1. CuLa$_{3}$ (Pnma): r2SCAN meta-GGA calculated band gap 0.0 eV
2. (110)-oriented GaMn$_{2}$Mo surface (Fm$\bar{3}$m), 8.2 Å thick film: r2SCAN meta-GGA (remark: doubtful) surface energy 1.7 J/m2
3. VNbLi$_{2}$Se$_{4}$ (P$\bar{6}$m2): GW (G0W0 from PBEsol) calculated widest gap near the Fermi level 0.714 eV, calculated gap between filled and empty levels 0.714 eV
4. Gd2Pd4Si3Ge (Amm2): DFT (PBEsol) mean distance from Ge to its 5 nearest neighbours 2.486 Å
5. (100)-oriented Pd$_{4}$PtTa$_{2}$ surface (C2/m), 8.9 Å thick film: r2SCAN meta-GGA mean distance to the nearest neighbour 2.661 Å, distance between the film's outermost nuclei 8.026 Å, shortest distance between two atoms 2.602 Å
6. (110)-oriented InFeHf$_{2}$ surface (P4/mmm), 8.6 Å thick film: HSE06 hybrid DFT (remark: doubtful: it includes the strain energy of another functional's geometry) surface energy 1.7 J/m2
7. (11$\bar{2}$0)-oriented GaFeCsF$_{6}$ surface (P312), 8.1 Å thick film: r2SCAN+rVV10 ionization energy 4.3 eV
8. TaTiO$_{4}$ (P2$_{1}$/c), neutral missing Ti atom, 36-atom supercell: r2SCAN meta-GGA mean outward shift of the defect site's first shell of neighbours 0.155 Å, largest shift of a host atom 0.219 Å